{"compound": "AuCu₂Ag₅", "space_group": "Pmm2, #25", "method": "LDA", "remark": "doubtful: it includes the strain energy of another functional's geometry", "ΔE_mix vs. Pmm2 Ag₅Cu₃ and Pmm2 Ag₅Au₃ [meV per atom]": -14.28}
{"compound": "RhTi₂", "space_group": "I4/mmm, #139", "system": "(110) facet, 10.7 Å film", "method": "HISS", "work function φ [eV]": 4.32}
{"compound": "K2IrBr6", "space_group": "C2/m", "method": "r²SCAN", "DOS near EF (about ±0.2 eV) [states/eV per atom]": 0.554, "spin polarisation of the electronic states near the Fermi level [%]": -87.18, "largest atomic spin magnetic moment [Bohr magnetons]": 0.560}
{"compound": "Ru₅Y₆Mg", "space_group": "C2/m, #12", "system": "Fe incorporated on the Ru sublattice (Fe_Ru) (site 3 of 3), 1 in 10", "method": "r2SCAN+rVV10", "DOS near EF (about ±0.4 eV) [states/eV per atom]": 0.556, "spin polarisation of the electronic states near the Fermi level [%]": -8.09, "total magnetization of the cell [Bohr magnetons]": 2.764, "largest atomic spin magnetic moment [Bohr magnetons]": 2.987}
{"compound": "Ru₂CaP₂", "space_group": "I4/mmm, #139", "system": "neutral C interstitial defect (Cᵢ), 25-atom cell, from the pure elements", "method": "r2SCAN+rVV10", "formation energy E_f [eV]": 1.95}
{"compound": "Ga₂In₅As₃Sb₄", "space_group": "Cm, #8", "system": "Ge incorporated on the Ga sublattice (Ge_Ga) (next to 1 As and 3 Sb), 1 in 6", "method": "r²SCAN", "cell length a [Å]": 7.683, "lattice parameter b [Å]": 4.438, "unit cell dimension c [Å]": 25.39, "average distance from the dopant site to its 4 nearest neighbors [Å]": 2.670, "volume change per atom [%]": 0.609}
{"compound": "scheelite-type MoCaO₄", "system": "Co incorporated on the Mo sublattice (Co_Mo), 1 in 4", "method": "r²SCAN", "total magnetization of the cell [Bohr magnetons]": 3, "largest atomic spin magnetic moment [Bohr magnetons]": 1.662}
{"compound": "ZrRb₂Cl₄Br₂", "space_group": "I4/m, #87", "system": "(101) facet, 6.0 Å film", "method": "HSE", "E_vac − E_VBM [eV]": 7.68}
{"compound": "Hf2Au3", "space_group": "P4/nmm", "system": "(110) surface, 9.9 Å film", "method": "LDA", "remark": "doubtful: it includes the strain energy of another functional's geometry", "surface energy [J m⁻²]": 1.80}
{"compound": "ReO₃", "space_group": "P6/mmm, #191", "system": "(101̄0) facet, 15.4 Å film", "method": "vdW-DF-cx", "DOS near EF (about ±0.2 eV) [states/eV per atom]": 0.247}
{"compound": "VSrNaF₆", "space_group": "P312, #149", "system": "neutral Sr interstitial (Srᵢ), 27-atom cell", "method": "HSE", "calculated largest Eg near the Fermi energy [eV]": 3.965, "total magnetization of the cell [Bohr magnetons]": 8, "largest atomic spin magnetic moment [Bohr magnetons]": 2.255}
{"compound": "half-Heusler PtTiGe", "system": "Mo incorporated on the Ge sublattice (Mo_Ge), 12.5% Mo", "method": "r²SCAN", "total magnetization of the cell [Bohr magnetons]": 2, "largest atomic spin magnetic moment [Bohr magnetons]": 1.176}